DFT results

Sr3AlN3 (P6_3/m) by HSE06 → formation energy -0.79 eV/atom